Simulation summary

DFT (LDA) predicts that orthorhombic MgNi₆AsP₃ (Amm2) (remark: doubtful: it includes the strain energy of another functional's geometry) has an energy of mixing ΔE_mix (reference states: MgNi₆As₄ and MgNi₆P₄, both in space group P6̄m2) of -6.984 meV/atom.